single Ir atom on S-deficient freestanding monolayer 1T-TiS2, one S atom removed from the top surface by r²SCAN+rVV10 (remark: this method missed its lab check) => E_sheet + E_free atom − E_sheet+atom at the most stable site 5.96 eV, saddle-point energy for passing through, measured from the free-atom limit -4.21 eV, adsorption energy at the most stable site relative to bulk Ir, negative if more stable than the bulk 1.62 eV, E_f of the penetration transition state (μ_Ir = bulk Ir) 3.37 eV, energy relative to an adatom on the pristine sheet at its deepest site -0.59 eV, transition-state energy for passing through the sheet, relative to an adatom on the pristine sheet 1.16 eV
β-Ga2O3 (space group C2/m), N on O's site next to interstitial H, charge +1, spin 1/2, on the O site with 3 Ga at a mean 1.87 Å, about C1 symmetry, nucleus: O with 3 Ga at 1.84 to 1.94 Å, 2.95 Å from the atom with the most spin by DFT-HSE06 (remark: this charge is never the stable one) => ¹⁷O principal hyperfine coupling constant (smallest in magnitude) -0.38 MHz, oxygen-17 hyperfine interaction tensor eigenvalue with the middle absolute value -0.39 MHz, largest-magnitude principal value of the ¹⁷O hyperfine tensor -13.3 MHz, A_iso^core(¹⁷O) 3.40 MHz